First-principles data

Calculations on BeK4P2 [R-3m] with r²SCAN+rVV10 yield an electric field gradient V_zz at Be of -1.27 ×10²¹ V/m², a η of the EFG at Be of 0.00, an absolute value of eQV_zz/h at the beryllium nucleus of 1.62 MHz, a highest zero-field quadrupole resonance frequency of the Be nuclei of 0.812 MHz, an electric field gradient V_zz at P of -1.94 ×10²¹ V/m² and a η of the EFG at P of 0.00.

Calculations on Br9Ge2MgRb3 [P-3m1] with r²SCAN+rVV10 yield an energy separation between the two highest valence bands of 0.89 eV.

Calculations on MnO5Zn4 [Cm] with r²SCAN+U yield an electron DOS effective mass of 0.22 mₑ, a CB effective density of states at room temperature of 2.6e+18 per cm³, a CB1–CB2 separation within the CBM spin channel of 1.66 eV, a hole effective mass of 5.0 mₑ, an effective hole mass for density of states calculations of 6.5 mₑ and an effective density of states in the valence band at room temperature of 4.2e+20 per cm³.

With DFT (r2SCAN), we obtain for BiCr4Se8 [R-3m] an occupied Se 4p band center relative to the Fermi level of -2.71 eV.